Calculated properties

formula & symmetry & measured & theory & result \\
\hline
AuSb3Se3 & P21/m & - & r2SCAN+rVV10 & average atomic basin volume of gold from Bader analysis 24.1 Å^3; average atomic basin volume of antimony from Bader analysis 22.2 Å^3; average atomic basin volume of selenium from Bader analysis 30.7 Å^3 \\
NbHfSb & Pnma & - & r2SCAN & calculated band gap in the presence of spin-orbit coupling 0.00 eV \\
AlMg30CuO32 & P4/mmm & - & HSE06 & calculated band gap in the presence of spin-orbit coupling 3.53 eV \\
Al2ZnMgBa & Imm2 & - & r2SCAN & mean Bader effective charge Q_B of Ba 1.16 e; mean Bader effective charge Q_B of Mg 1.36 e; mean Bader effective charge Q_B of Zn -1.29 e; mean Bader effective charge Q_B of Al -0.61 e \\
SnZn3K2As4 & Cm & - & r2SCAN+rVV10 & potassium 3p occupation number per atom 6.0; normalized first moment of the occupied K 3p projected density of states about E_F -14.73 eV; zinc 3d occupation number per atom 10; normalized first moment of the occupied Zn 3d projected density of states about E_F -7.23 eV; tin 5s occupation number per atom 1.3; normalized first moment of the occupied Sn 5s projected density of states about E_F -8.39 eV \\
Nb2IrPd & P4/mmm & - & r2SCAN & interband contribution to ε_2 at 3 eV 20; interband contribution to ε_2 at 5 eV 13 \\
ZnAuBa3 & P21/m & - & r2SCAN & mean Bader effective charge Q_B of Ba 0.91 e; mean Bader effective charge Q_B of Au -1.73 e; mean Bader effective charge Q_B of Zn -1.00 e \\
RuKCsF6 & Cm & - & r2SCAN shifted to the HSE06 gap & refractive index at 24° from [001] at a wavelength of 589 nm 1.57; n (E ∥ b, λ = 589 nm) 1.59; 589 nm refractive index along an indicatrix axis inclined at 24° to a 1.60 \\
La8Sb3AsTe4 & R-3m & - & r2SCAN+rVV10 & DOS(E_F) 0.42 per eV per atom \\
Mn5Ge3 & P63/mcm & saturation magnetisation 1.24 T & r2SCAN & μ_0M_s 1.60 T; P(E_F) -8 % \\
Al2InTi9 & P4/mmm & - & r2SCAN & aluminum 3p occupation number per atom 2.6; normalized first moment of the occupied Al 3p projected density of states about E_F -2.49 eV \\
Nb2KPS10 & Pca21 & - & r2SCAN+rVV10 shifted to the HSE06 gap & refractive index extrapolated to infinite wavelength 2.45; high-frequency dielectric constant ε_∞ 6.01; refractive index at 589 nm 2.62; long-wavelength Δn 0.242; Δn(589 nm) 0.365; optical absorption edge at 1 μm⁻¹ (direct transitions only) 2.45 eV \\
Ag4As & I4/m & - & r2SCAN & bulk modulus B_0 97 GPa \\
VZn2 & Cmcm & - & r2SCAN & max. atomic-sphere spin moment m_s 1.53 μB \\
AgPt3Ti8 & P4/mmm & - & r2SCAN & density of states at the Fermi level with spin-orbit coupling 0.53 per eV per atom \\
V2PuBaO8 & C2/m & - & r2SCAN+U & modulus of the vanadium nuclear quadrupole coupling e²Qq/h 3.15 MHz; highest-frequency V NQR line 0.632 MHz \\